Simulation summary

TASK predicts that near-interface Al_Si in SiO2/4H-SiC (polar faces) (4H-SiC(000-1)/SiO2, C face, interface 2, 1.4 Å inside the SiC, site coordination 4 C) (remark: one site in one model; one charge is only metastable; includes a wider rearrangement of the stack; the same calculation in HSE06 missed its lab check) has an E(+1/0) − EV in terms of the 4H-SiC valence band edge of -1.38 eV.